DFT results

We ran r²SCAN on the (10-14) surface of Mg3MoO6 (space group R3) (remark: may be polar) and found that its surface energy γ is 1.18 J m⁻².
When the (100) surface of Cu2MnSnO4 (space group P2/m) is calculated with r²SCAN (remark: may be polar), the surface energy γ is 0.84 J m⁻².
When the (101) surface of BaGa4 (space group I4/mmm) is calculated with r2SCAN+rVV10, the surface energy γ is 0.99 J m⁻².
When MnFe<sub>8</sub>Rh<sub>3</sub>(102) (space group Pmmm) is calculated with r²SCAN, the surface energy γ is 2.49 J m⁻².
When RbBaSr<sub>3</sub>MgSbTe<sub>4</sub>(001) (space group P4/nmm) is calculated with r²SCAN, the surface energy γ is 0.11 J m⁻².
When PbPt<sub>6</sub>O<sub>8</sub>(100) (space group Pm-3) (another cut) is calculated with r²SCAN, the surface energy γ is 1.68 J m⁻².
We ran r2SCAN+rVV10 on a (210)-oriented surface of antimony(III) oxyfluoride (SbOF) (space group P2<sub>1</sub>/c) and found that its surface energy γ is 0.27 J m⁻².
When Rb<sub>6</sub>PdGe<sub>4</sub>Cl<sub>24</sub>(201) (space group C2/m) is calculated with r²SCAN, the surface energy γ is 0.08 J m⁻².
When KAu<sub>8</sub>Ga<sub>14</sub>(0001) (space group P-3m1) (another cut) is calculated with r²SCAN, the surface energy γ is 0.53 J m⁻².
We ran r2SCAN+U on the (10-12) surface of Mg4VO5 (space group P63/mmc) (remark: may be polar) and found that its surface energy γ is 2.96 J m⁻².
When the (001) surface of MnNiAs (space group P4/nmm) is calculated with r²SCAN, the surface energy γ is 0.90 J m⁻².
We ran r2SCAN+rVV10 on CsLiMg<sub>3</sub>Bi<sub>2</sub>Se(100) (space group Aem2) (remark: may be polar) and found that its surface energy γ is 0.57 J m⁻².
We ran r2SCAN+rVV10 on the (114) surface of Rb4O (space group I4/mmm) and found that its surface energy γ is 0.17 J m⁻².
We ran r²SCAN on LaAcAl<sub>2</sub>O<sub>6</sub>(111) (space group P4/mmm) and found that its surface energy γ is 1.76 J m⁻².
We ran r2SCAN+rVV10 on CsAu<sub>2</sub>(121) (space group Pmma) and found that its surface energy γ is 0.51 J m⁻².
When the (311) surface of BeIn2SnAs2P2 (space group Fmm2) is calculated with r²SCAN, the surface energy γ is 0.78 J m⁻².
We ran r²SCAN on Sr<sub>3</sub>LaTiNb<sub>3</sub>O<sub>12</sub>(41-50) (space group R-3m) and found that its surface energy γ is 1.39 J m⁻².
We ran r²SCAN on the (40-1) surface of Li2ScZr4Se8 (space group C2/m) and found that its surface energy γ is 0.51 J m⁻².
When the (102) surface of stannite Cu2ZnSiS4 (space group I-42m) is calculated with r²SCAN, the surface energy γ is 0.60 J m⁻².
When Ca<sub>5</sub>Sm<sub>2</sub>Rh(0001) (space group R-3m) is calculated with GGA-PBEsol, the surface energy γ is 0.49 J m⁻².
We ran r²SCAN on the (20-1) surface of Cu3In2GaSe6 (space group C2) and found that its surface energy γ is 0.41 J m⁻².
When the (112) surface of Cr3BeSiB4 (space group Imm2) is calculated with r²SCAN, the surface energy γ is 2.08 J m⁻².
We ran r²SCAN on a (10-2)-oriented surface of mercurous molybdate (Hg<sub>2</sub>MoO<sub>4</sub>) (space group Pc) and found that its surface energy γ is 0.30 J m⁻².
When NaLaFe<sub>6</sub>Pt<sub>2</sub>Sb<sub>24</sub>(10-11) (space group R-3) (no spin) is calculated with r²SCAN (remark: may be polar), the surface energy γ is 0.87 J m⁻².